Q: What does rMS-RPBEl give for Y2Sn (space group P4/nmm)?
A: The DOS near E_F (about ±0.2 eV) is 0.692 states/eV per atom.

Task: estimate the DFT-LDA result for Li2IrBr2Cl4 (space group #2) (biaxial ε_∥ = +2%, (001) plane).
Answer: DOS near E_F (about ±0.2 eV) 0.745 states/eV per atom